| Compound | System | Method | Remark | Enthalpy at 298 K relative to the separated reactants [kJ/mol] |
|---|---|---|---|---|
| product complex of the gas-phase ligand exchange Ta((CH3)3CN)(N(CH3)2)3 + BCl3 → Ta((CH3)3CN)(N(CH3)2)2Cl + BCl2N(CH3)2 | singlet state | r2SCAN-D4//ωB97X-D3(BJ) | not checked against measurements | -254.6 |
| reactant complex of the gas-phase abstraction Co(acac)2 + Cl → Co(CH3C(O)CHC(CH2)O)(acac) + HCl | quintet; acac: acetylacetonate | PW6B95-D3(BJ)//ωB97X-D3(BJ) | not checked against measurements | -126.6 |